DFT results

We ran ωB97M-V//ωB97X-D3(BJ) on Cu(OH₂)⁺ formation from gaseous CuCl(OH₂)⁺ by neutral loss of Cl (remark: not checked against measurements; the double hybrid and the other functionals disagree) and found that its energy of dissociation at 0 K is 1.85 eV. When SiFClBrI⁻(g) → SiFClI⁻(g) + Br(g) is calculated with ωB97M-V//ωB97X-D3(BJ) (remark: not checked against measurements), the energy of dissociation at 0 K is 2.04 eV. When NClBr⁺ formation from gaseous NCl₂Br⁺ by neutral loss of Cl is calculated with ωB97M-V//ωB97X-D3(BJ) (remark: not checked against measurements), the energy of dissociation at 0 K is 2.03 eV. We ran ωB97M-V//ωB97X-D3(BJ) on the gas-phase dissociation NbO(OMe)2⁻ → Nb(OMe)2 + O⁻ (remark: not checked against measurements) and found that its energy of dissociation at 0 K is 6.54 eV. When the gas-phase dissociation Ir(hfac)(cod)⁻ → Ir(cod)⁻ + hfac (cod: 1,5-cyclooctadiene, hfac: hexafluoroacetylacetonato) is calculated with ωB97M-V//ωB97X-D3(BJ) (remark: not checked against measurements), the energy of dissociation at 0 K is 6.81 eV. We ran ωB97M-V//ωB97X-D3(BJ) on the gas-phase dissociation SiEtCl3⁻ → SiEtCl2 + Cl⁻ (remark: not checked against measurements) and found that its energy of dissociation at 0 K is 1.54 eV. We ran ωB97M-V//ωB97X-D3(BJ) on the gas-phase dissociation Pd(hfac)2⁺ → Pd(hfac) + hfac⁺ (rearranged) (hfac: hexafluoroacetylacetonato) (remark: not checked against measurements) and found that its energy of dissociation at 0 K is 3.84 eV. We ran ωB97M-V//ωB97X-D3(BJ) on the gas-phase dissociation SiCl3(NiPr2)⁺ → SiCl3⁺ + NiPr2 (remark: not checked against measurements) and found that its energy of dissociation at 0 K is 3.71 eV.